| Compound | Symmetry | System | Theory | Result |
|---|---|---|---|---|
| Sc4CoPd2Zn | R-3m | - | PBEsol | density of states within about 0.2 eV of the Fermi level 0.629 states/eV per atom; shear modulus (Hill average) 43.28 GPa; Young's modulus (Hill average) 115.2 GPa; elastic constant C11 171.6 GPa; elastic constant C12 89.29 GPa; elastic constant C13 80.62 GPa |
| MgLi2GeS4 | I-42m | - | r2SCAN-L | volume 20.3 Å³/atom |
| CrRh6Pt | P4/mmm | - | PBEsol | lattice constant a 3.773 Å; lattice constant c 7.553 Å; density 13.35 g/cm³; mean distance to the nearest neighbour 2.631 Å |
| MgMn3SeSTe2 | Cm | cell parameters taken from MgCd3SeSTe2 | HSE06 | largest spin moment on one atom 4.566 μB |